- AuScO2 in P63/mmc: r2SCAN meta-GGA density 8.21 g/cm³, energy above competing phases 12 meV/atom
- FeCuGa in P4/nmm: r2SCAN meta-GGA density 8.43 g/cm³, energy above competing phases 50 meV/atom, cohesive energy 3.87 eV/atom, states at Fermi level 0.35 per eV per atom